{"formula": "Ti6PtZn", "sg": "Pm-3", "case": "temperature: 300", "xc": "GGA-PBEsol", "4ph share of the total scattering rate of heat-carrying phonons in a PBEsol phonon BTE calculation at 300 K [%]": 5.3, "MFP above which phonons contribute half of κL at 300 K from the Boltzmann transport equation with PBEsol [nm]": 20.9}